With DFT (r2SCAN), we obtain for CeSc3Ru3 in R3m, no. 160 a magnitude of the Ru quadrupole coupling constant of 167 MHz and a max. NQR freq. (Ru) of 49.8 MHz.

With r²SCAN+rVV10, we obtain for C14H15ClN4O in P-1 a magnitude of the Cl quadrupole coupling constant of 68.3 MHz and a max. NQR freq. (Cl) of 34.4 MHz.

With DFT (r2SCAN), we obtain for Ba2SrAlGe2 in Ibam, no. 72 a magnitude of the Sr quadrupole coupling constant of 39.1 MHz, a max. NQR freq. (Sr) of 6.40 MHz, an aluminum electric field gradient (V_zz) of 0.05 ×10²¹ V/m², an Al quadrupolar asymmetry parameter η_Q of 0.09, a magnitude of the Al quadrupole coupling constant of 0.193 MHz and a max. NQR freq. (Al) of 0.058 MHz.

With DFT (r2SCAN), we obtain for BiSbO4 in P21/c a magnitude of the Sb quadrupole coupling constant of 222 MHz and a max. NQR freq. (Sb) of 66.3 MHz.